trimethylindium on clean Mo(110), coverage 0.89 per nm², intact by r2SCAN+rVV10 (remark: partly dissociated, with a bond stretched by over 18%; at best metastable, as a reacted form is lower in r2SCAN+rVV10) -> d_min(In_ads-Mo_surf) 2.92 angstrom, d_min(C_ads-Mo_surf) 2.21 angstrom, d_min(H_ads-Mo_surf) 2.13 angstrom, largest change in In-C bond length on adsorption 0.409 angstrom, largest change in C-H bond length on adsorption 0.047 angstrom